ordered In$_{1.5}$Ga$_{0.5}$S$_3$ (space group #146), -3% biaxial strain parallel to (0001) by r2SCAN meta-GGA -> reciprocal of the direction-averaged inverse hole effective mass 0.604 mₑ, strain energy per atom 20.81 meV per atom, mean in-plane stress (negative in compression) -5.447 GPa
ordered W$_{0.5}$Mo$_{0.5}$SSe (space group #187) by GFN1-xTB (tight binding) (remark: doubtful: it relaxed to a cell whose proportions differ from the given one's by over 8%) -> reciprocal of the direction-averaged inverse hole effective mass 1.087 mₑ, Hill shear modulus 33.04 GPa, VRH Young's modulus 82.70 GPa, elastic tensor component C$_{11}$ 166.1 GPa, elastic tensor component C$_{12}$ 30.74 GPa
Li$_2$MnO$_2$F (space group #9), -1% biaxial strain parallel to (001) by DFT (PBEsol) (remark: doubtful: the gap is so narrow that the bands may be inverted) -> reciprocal of the direction-averaged inverse hole effective mass 1.682 mₑ
B1 MgO, [111] axis strained uniaxially by -3% by DFT (PBE) -> reciprocal of the direction-averaged inverse hole effective mass 0.854 mₑ, strain energy per atom 8.979 meV per atom, uniaxial stress σ (positive in tension) -9.708 GPa
SrPbTi$_2$O$_6$ (strontium lead titanium oxide) (space group #123), -1% biaxial strain parallel to (001) by DFT-LDA (remark: doubtful) -> reciprocal of the direction-averaged inverse hole effective mass 1.396 mₑ
CsSr$_2$AsI$_2$ (space group #187) by rSCAN -> reciprocal of the direction-averaged inverse hole effective mass 0.964 mₑ
A-type Gd$_2$O$_3$, [11$\bar{2}$0] axis strained uniaxially by -1% by DFT (PBEsol) -> reciprocal of the direction-averaged inverse hole effective mass 1.017 mₑ, largest atomic spin magnetic moment 6.778 μ_B, strain energy per atom 0.411 meV per atom, uniaxial stress σ (positive in tension) -0.888 GPa
NaLi$_2$CuS$_2$ (sodium lithium copper sulfide) (space group #187) by DFT (PBEsol) -> reciprocal of the direction-averaged inverse hole effective mass 0.569 mₑ
Pb2SeSO6 (space group No. 6) by SCAN -> reciprocal of the direction-averaged inverse hole effective mass 1.909 mₑ
BaPbZr$_2$O$_6$ (barium lead zirconium oxide) (space group #38) by DFT (PBE) (remark: doubtful) -> reciprocal of the direction-averaged inverse hole effective mass 1.661 mₑ
ordered AlP$_{0.8}$As$_{0.2}$ (space group #160) by DFT (PBE) -> reciprocal of the direction-averaged inverse hole effective mass 0.365 mₑ
Sc$_2$Ge$_2$O$_5$ (space group #164) by r2SCAN meta-GGA (remark: doubtful) -> reciprocal of the direction-averaged inverse hole effective mass 1.862 mₑ
AlCd$_2$InO$_5$ (aluminum cadmium indium oxide) (space group #194) by mBJ -> reciprocal of the direction-averaged inverse hole effective mass 2.255 mₑ
InAlSb2 (space group P3m1) by DFT (PBE) -> reciprocal of the direction-averaged inverse hole effective mass 0.098 mₑ
ordered Si$_{0.5}$Ge$_{0.5}$ (space group #156), at a pressure of 1 GPa by GLLB-SC -> reciprocal of the direction-averaged inverse hole effective mass 0.169 mₑ
alpha-MgSO$_4$, +1.8% [010]/[100] shear strain by DFT (PBE) (remark: doubtful) -> reciprocal of the direction-averaged inverse hole effective mass 2.268 mₑ